Calculated properties

| Crystal | Case | Functional | Result |
|---|---|---|---|
| zb-GaN:Mg,Ge with Mg on 16.7% and Ge on 16.7% of cation sites | stress-free, one quasi-random Ga32Mg8Ge8N48 cell | r2SCAN+rVV10 | effective coordination number of gallium 3.9; mean bond length of gallium atoms 1.944 Å; effective coordination number of germanium 4.0; mean bond length of germanium atoms 1.878 Å; effective coordination number of magnesium 4.0; mean bond length of magnesium atoms 2.035 Å |
| layered hexagonal (held flat) GaN with Sb on 16.7% of the cation sites | stress-free, one quasi-random Ga40Sb8N48 cell | r2SCAN+rVV10 | effective coordination number of gallium 3.4; mean bond length of gallium atoms 1.923 Å; effective coordination number of antimony 3.3; mean bond length of antimony atoms 2.088 Å; effective coordination number of nitrogen 3.3; mean bond length of nitrogen atoms 1.940 Å |